Simulation summary

[r2SCAN+rVV10] TiPt3S3Se5 (No. 6) (remark: doubtful: it includes the strain energy of another functional's geometry): enthalpy of formation = -0.66 eV atom⁻¹
[r2SCAN+rVV10+SOC] Hf3Sn2SSe9 (No. 156): enthalpy of formation = -1.13 eV atom⁻¹
[PET-OMat-S (machine-learned potential)] Ca3Mg3Ag5Au (Cm): enthalpy of formation = -0.35 eV atom⁻¹
[r2SCAN] Ge3Sb4 (No. 227): enthalpy of formation = 0.36 eV atom⁻¹
[SevenNet-l3i5 (machine-learned potential)] ordered Cs0.75K0.25AgO (No. 1): enthalpy of formation = -0.76 eV atom⁻¹
[r2SCAN] HgTl2Cl2 (No. 139): enthalpy of formation = -0.84 eV atom⁻¹
[r2SCAN] Sc2AsO2 (No. 139): enthalpy of formation = -2.82 eV atom⁻¹
[SevenNet-l3i5+D3(BJ) (machine-learned potential)] BaTiAs2O8 (No. 12): enthalpy of formation = -2.10 eV atom⁻¹
[optB86b-vdW] In3Al2N3P2 (No. 8) (remark: doubtful: it includes the strain energy of another functional's geometry): enthalpy of formation = -0.39 eV atom⁻¹
[PBEsol] ZrRu2In (Fm-3m): enthalpy of formation = -0.36 eV atom⁻¹
[r2SCAN] TaW3 (P4/mmm): enthalpy of formation = -0.09 eV atom⁻¹
[optB86b-vdW] MgY3N (No. 221): enthalpy of formation = -0.83 eV atom⁻¹
[SCAN+rVV10] ZnP2 (No. 33): enthalpy of formation = -0.29 eV atom⁻¹ [experiment: ZnP2 (phase not stated): formation enthalpy -101.7 kJ/mol (298 K, relative to white phosphorus)]
[PET-MAD-S 1.6 (machine-learned potential)] ordered GaTe0.5S0.5 (No. 160) (remark: doubtful: it relaxed to a cell whose proportions differ from the given one's by over 8%): enthalpy of formation = -0.24 eV atom⁻¹
[vdW-DF2] LaNi2Ge (R-3m): enthalpy of formation = -0.52 eV atom⁻¹
[LDA] InSnAs (No. 216): enthalpy of formation = 0.20 eV atom⁻¹
[BEEF-vdW] Ba2MgO3 (No. 71): enthalpy of formation = -2.44 eV atom⁻¹
[PBEsol] ScTaN2O (Pmc21): enthalpy of formation = -1.91 eV atom⁻¹
[r2SCAN+D3(BJ)-ATM] SrZrO3 (C2/m): enthalpy of formation = -3.52 eV atom⁻¹ [experiment: SrZrO3 (Pnma): formation enthalpy -1767.3 kJ/mol, or -3.6634 eV/atom (298 K)]
[rVV10] ordered Mg0.5Cd0.25Zn0.25O (No. 160): enthalpy of formation = -2.10 eV atom⁻¹
[r2SCAN] CaCoSn (No. 129): enthalpy of formation = -0.32 eV atom⁻¹
[r2SCAN] RuWCN (No. 31): enthalpy of formation = 0.06 eV atom⁻¹
[BLYP] ZnIn4Sb4S (No. 160) (remark: doubtful: it includes the strain energy of another functional's geometry): enthalpy of formation = -0.22 eV atom⁻¹
[PBEsol] AgCu6Si (P-6m2): enthalpy of formation = -0.01 eV atom⁻¹